Simulation summary

Ni2CuAl3 (space group P4/mmm), (001) surface, ending in Al over Ni, Al and Ni by r2SCAN meta-GGA → work function φ 3.91 eV
Zr2Ta3Ir (space group P63/mmc, hexagonal), (0001) surface plane, terminated by a half layer of Zr over 3 Ta by r2SCAN meta-GGA → work function φ 3.71 eV
Cu2NiMn3O8 (space group R-3m, rhombohedral), (01-12) surface plane, terminated by a half layer of Cu over 2 O by r2SCAN meta-GGA → work function φ 4.85 eV
Cr5S8 (space group C2/m, monoclinic), (20-1) surface plane, terminated by 3 S over S by r2SCAN meta-GGA → work function φ 6.57 eV
Li2PdSb (space group F-43m), (110) surface, ending in Li2PdSb over Li2PdSb by r2SCAN meta-GGA → work function φ 4.12 eV
Hf4N (space group Pm-3m, cubic), (110) surface plane, terminated by Hf2N over 2 Hf by r2SCAN meta-GGA → work function φ 3.09 eV
Cr6C2N (space group P-31m, trigonal), (10-11) surface plane, terminated by Cr over Cr and C by r2SCAN meta-GGA → work function φ 3.72 eV
SrCaCuSi3 (space group Fmmm, orthorhombic), (001) surface plane, terminated by CuSi over 2 Si by r2SCAN meta-GGA → work function φ 5.13 eV
CuAu-type NbIr, (100) surface plane, terminated by a half layer of Ir over Nb by r2SCAN meta-GGA → work function φ 4.31 eV
ErZn12 (space group I4/mmm), (100) surface, ending in ErZn4 over Zn by r2SCAN meta-GGA → work function φ 4.41 eV
Rb2In3 (space group I4/mmm, tetragonal), (110) surface plane, terminated by In over RbIn by r2SCAN meta-GGA → work function φ 3.29 eV
ThCr2Si2-type LaCo2P2, (001) surface plane, terminated by La over P by r2SCAN meta-GGA → work function φ 3.03 eV